Calculated properties

crystal; space group; case; method; remark; result
MnPt₂Zn₈; Immm; (001) face, t_film = 10.5 Å; HISS; not the ground state; "DOS within ~0.2 eV of EF 0.296 states/eV per atom; maximum local spin moment 4.312 μ_B"
TiSi₂C₃; P3m1; (112̄0) face, t_film = 6.3 Å; r2SCAN+rVV10; -; specific surface energy 2.58 J/m^2
PdNi; P3m1; -; SevenNet-l3i5 (machine-learned potential); -; lowest optical-branch frequency at the BZ center (negative for an imaginary mode) 40.05 cm^-1
Mg₂GaGe; P2₁/m; -; PET-MAD-S 1.6 (machine-learned potential); without LO-TO splitting; top zone-centre optical mode 287 cm^-1